1. NbGe2 (niobium germanide) (No. 139): DFT-PBEsol resistivity times mean free path, ρλ (mean over directions) 13.88 10⁻¹⁶ Ω m², resistivity times mean free path, ρλ (in the basal plane) 12.59 10⁻¹⁶ Ω m², resistivity times mean free path, ρλ (along c) 17.47 10⁻¹⁶ Ω m², Poisson's ratio (Hill average) 0.184, longitudinal speed of sound in a polycrystal 6.234 km/s, transverse speed of sound in a polycrystal 3.880 km/s
2. Ir-Cu-Al compound IrCuAl2 (No. 187): DFT-PBEsol resistivity times mean free path, ρλ (mean over directions) 8.033 10⁻¹⁶ Ω m², resistivity times mean free path, ρλ (in the basal plane) 9.072 10⁻¹⁶ Ω m², resistivity times mean free path, ρλ (along c) 6.537 10⁻¹⁶ Ω m², Poisson's ratio (Hill average) 0.301, longitudinal speed of sound in a polycrystal 5.300 km/s, transverse speed of sound in a polycrystal 2.828 km/s
3. W-Rh-Al compound WRh2Al (No. 139): DFT-PBEsol resistivity times mean free path, ρλ (mean over directions) 8.101 10⁻¹⁶ Ω m², resistivity times mean free path, ρλ (in the basal plane) 7.567 10⁻¹⁶ Ω m², resistivity times mean free path, ρλ (along c) 9.432 10⁻¹⁶ Ω m², Poisson's ratio (Hill average) 0.354, longitudinal speed of sound in a polycrystal 5.510 km/s, transverse speed of sound in a polycrystal 2.622 km/s
4. Sc-Pt-Cu compound ScPt2Cu (No. 139): DFT-PBEsol resistivity times mean free path, ρλ (mean over directions) 12.97 10⁻¹⁶ Ω m², resistivity times mean free path, ρλ (in the basal plane) 14.23 10⁻¹⁶ Ω m², resistivity times mean free path, ρλ (along c) 11.01 10⁻¹⁶ Ω m², Poisson's ratio (Hill average) 0.322, longitudinal speed of sound in a polycrystal 4.580 km/s, transverse speed of sound in a polycrystal 2.347 km/s
5. LaPtAs (lanthanum platinum arsenide) (No. 187): DFT-PBEsol resistivity times mean free path, ρλ (mean over directions) 29.18 10⁻¹⁶ Ω m², resistivity times mean free path, ρλ (in the basal plane) 31.01 10⁻¹⁶ Ω m², resistivity times mean free path, ρλ (along c) 26.10 10⁻¹⁶ Ω m², Poisson's ratio (Hill average) 0.329, longitudinal speed of sound in a polycrystal 4.059 km/s, transverse speed of sound in a polycrystal 2.048 km/s
6. AuPd2Sn (P4/mmm): DFT-PBEsol resistivity times mean free path, ρλ (mean over directions) 9.282 10⁻¹⁶ Ω m², resistivity times mean free path, ρλ (in the basal plane) 9.528 10⁻¹⁶ Ω m², resistivity times mean free path, ρλ (along c) 8.825 10⁻¹⁶ Ω m², Poisson's ratio (Hill average) 0.396, longitudinal speed of sound in a polycrystal 4.031 km/s, transverse speed of sound in a polycrystal 1.675 km/s
7. BaPdAu2 (R-3m): DFT-PBEsol resistivity times mean free path, ρλ (mean over directions) 14.37 10⁻¹⁶ Ω m², resistivity times mean free path, ρλ (in the basal plane) 10.95 10⁻¹⁶ Ω m², resistivity times mean free path, ρλ (along c) 38.37 10⁻¹⁶ Ω m², Poisson's ratio (Hill average) 0.333, longitudinal speed of sound in a polycrystal 2.938 km/s, transverse speed of sound in a polycrystal 1.471 km/s
8. Pt3IrSi2 (platinum iridium silicide) (No. 115): DFT-PBEsol resistivity times mean free path, ρλ (mean over directions) 16.77 10⁻¹⁶ Ω m², resistivity times mean free path, ρλ (in the basal plane) 16.67 10⁻¹⁶ Ω m², resistivity times mean free path, ρλ (along c) 16.99 10⁻¹⁶ Ω m², Poisson's ratio (Hill average) 0.329, longitudinal speed of sound in a polycrystal 4.932 km/s, transverse speed of sound in a polycrystal 2.491 km/s
9. Ti-W-Al compound Ti2WAl (No. 123): DFT-PBEsol resistivity times mean free path, ρλ (mean over directions) 12.09 10⁻¹⁶ Ω m², resistivity times mean free path, ρλ (in the basal plane) 10.72 10⁻¹⁶ Ω m², resistivity times mean free path, ρλ (along c) 16.21 10⁻¹⁶ Ω m², Poisson's ratio (Hill average) 0.279, longitudinal speed of sound in a polycrystal 5.671 km/s, transverse speed of sound in a polycrystal 3.139 km/s
10. Zr-Ti-Rh compound Zr2TiRh (No. 123): DFT-PBEsol resistivity times mean free path, ρλ (mean over directions) 8.705 10⁻¹⁶ Ω m², resistivity times mean free path, ρλ (in the basal plane) 8.065 10⁻¹⁶ Ω m², resistivity times mean free path, ρλ (along c) 10.35 10⁻¹⁶ Ω m², Poisson's ratio (Hill average) 0.350, longitudinal speed of sound in a polycrystal 5.083 km/s, transverse speed of sound in a polycrystal 2.443 km/s
11. In-Au-Ni-Sn compound InAuNiSn (No. 156): DFT-PBEsol resistivity times mean free path, ρλ (mean over directions) 9.121 10⁻¹⁶ Ω m², resistivity times mean free path, ρλ (in the basal plane) 7.602 10⁻¹⁶ Ω m², resistivity times mean free path, ρλ (along c) 15.19 10⁻¹⁶ Ω m², Poisson's ratio (Hill average) 0.352, longitudinal speed of sound in a polycrystal 3.852 km/s, transverse speed of sound in a polycrystal 1.841 km/s
12. Ag-Cu compound AgCu (No. 221): DFT-PBEsol resistivity times mean free path, ρλ (mean over directions) 7.406 10⁻¹⁶ Ω m²
13. Mg-Pt-Zn compound Mg2PtZn (No. 123): DFT-PBEsol resistivity times mean free path, ρλ (mean over directions) 9.360 10⁻¹⁶ Ω m², resistivity times mean free path, ρλ (in the basal plane) 9.157 10⁻¹⁶ Ω m², resistivity times mean free path, ρλ (along c) 9.794 10⁻¹⁶ Ω m², Poisson's ratio (Hill average) 0.343, longitudinal speed of sound in a polycrystal 4.145 km/s, transverse speed of sound in a polycrystal 2.028 km/s
14. Mo-Ag-Cu compound MoAg2Cu (No. 139): DFT-PBEsol resistivity times mean free path, ρλ (mean over directions) 13.08 10⁻¹⁶ Ω m², resistivity times mean free path, ρλ (in the basal plane) 12.75 10⁻¹⁶ Ω m², resistivity times mean free path, ρλ (along c) 13.78 10⁻¹⁶ Ω m², Poisson's ratio (Hill average) 0.363, longitudinal speed of sound in a polycrystal 4.796 km/s, transverse speed of sound in a polycrystal 2.225 km/s
15. Ca-La-Ir-Cu compound CaLaIrCu (No. 156): DFT-PBEsol resistivity times mean free path, ρλ (mean over directions) 17.91 10⁻¹⁶ Ω m², resistivity times mean free path, ρλ (in the basal plane) 32.24 10⁻¹⁶ Ω m², resistivity times mean free path, ρλ (along c) 9.478 10⁻¹⁶ Ω m², Poisson's ratio (Hill average) 0.338, longitudinal speed of sound in a polycrystal 3.739 km/s, transverse speed of sound in a polycrystal 1.850 km/s
16. Ti-Ta-Mo compound TiTa2Mo (No. 123): DFT-PBEsol resistivity times mean free path, ρλ (mean over directions) 5.545 10⁻¹⁶ Ω m², resistivity times mean free path, ρλ (in the basal plane) 5.029 10⁻¹⁶ Ω m², resistivity times mean free path, ρλ (along c) 6.974 10⁻¹⁶ Ω m², Poisson's ratio (Hill average) 0.408, longitudinal speed of sound in a polycrystal 4.320 km/s, transverse speed of sound in a polycrystal 1.706 km/s
17. Sc2VAlN (scandium vanadium aluminum nitride) (No. 123): DFT-r2SCAN resistivity times mean free path, ρλ (mean over directions) 17.16 10⁻¹⁶ Ω m², resistivity times mean free path, ρλ (in the basal plane) 20.42 10⁻¹⁶ Ω m², resistivity times mean free path, ρλ (along c) 13.01 10⁻¹⁶ Ω m²
18. MgNi2Ga (P4/mmm): DFT-PBEsol resistivity times mean free path, ρλ (mean over directions) 7.587 10⁻¹⁶ Ω m², resistivity times mean free path, ρλ (in the basal plane) 7.162 10⁻¹⁶ Ω m², resistivity times mean free path, ρλ (along c) 8.608 10⁻¹⁶ Ω m², Poisson's ratio (Hill average) 0.336
19. Nb-Cu-In compound NbCuIn2 (No. 123): DFT-PBEsol resistivity times mean free path, ρλ (mean over directions) 19.79 10⁻¹⁶ Ω m², resistivity times mean free path, ρλ (in the basal plane) 20.02 10⁻¹⁶ Ω m², resistivity times mean free path, ρλ (along c) 19.36 10⁻¹⁶ Ω m², Poisson's ratio (Hill average) 0.277, longitudinal speed of sound in a polycrystal 4.874 km/s, transverse speed of sound in a polycrystal 2.709 km/s
20. Sc2AsS (R-3m): DFT-PBEsol resistivity times mean free path, ρλ (mean over directions) 14.03 10⁻¹⁶ Ω m², resistivity times mean free path, ρλ (in the basal plane) 14.46 10⁻¹⁶ Ω m², resistivity times mean free path, ρλ (along c) 13.24 10⁻¹⁶ Ω m², Poisson's ratio (Hill average) 0.233, longitudinal speed of sound in a polycrystal 6.452 km/s, transverse speed of sound in a polycrystal 3.809 km/s
21. ScZrN2 (scandium zirconium nitride) (No. 166): DFT-PBEsol resistivity times mean free path, ρλ (mean over directions) 10.25 10⁻¹⁶ Ω m², resistivity times mean free path, ρλ (in the basal plane) 10.22 10⁻¹⁶ Ω m², resistivity times mean free path, ρλ (along c) 10.30 10⁻¹⁶ Ω m², Poisson's ratio (Hill average) 0.207, longitudinal speed of sound in a polycrystal 8.912 km/s, transverse speed of sound in a polycrystal 5.419 km/s
22. Zr2GaN (zirconium gallium nitride) (No. 166): DFT-PBEsol resistivity times mean free path, ρλ (mean over directions) 16.78 10⁻¹⁶ Ω m², resistivity times mean free path, ρλ (in the basal plane) 17.28 10⁻¹⁶ Ω m², resistivity times mean free path, ρλ (along c) 15.87 10⁻¹⁶ Ω m², Poisson's ratio (Hill average) 0.270, longitudinal speed of sound in a polycrystal 6.144 km/s, transverse speed of sound in a polycrystal 3.450 km/s
23. TiPtRu2 (P4/mmm): DFT-PBEsol resistivity times mean free path, ρλ (mean over directions) 5.896 10⁻¹⁶ Ω m², resistivity times mean free path, ρλ (in the basal plane) 5.697 10⁻¹⁶ Ω m², resistivity times mean free path, ρλ (along c) 6.341 10⁻¹⁶ Ω m², Poisson's ratio (Hill average) 0.277, longitudinal speed of sound in a polycrystal 5.987 km/s, transverse speed of sound in a polycrystal 3.326 km/s
24. BaYPt2 (P4/mmm): DFT-PBEsol resistivity times mean free path, ρλ (mean over directions) 15.24 10⁻¹⁶ Ω m², resistivity times mean free path, ρλ (in the basal plane) 13.15 10⁻¹⁶ Ω m², resistivity times mean free path, ρλ (along c) 22.31 10⁻¹⁶ Ω m², Poisson's ratio (Hill average) 0.336, longitudinal speed of sound in a polycrystal 3.232 km/s, transverse speed of sound in a polycrystal 1.606 km/s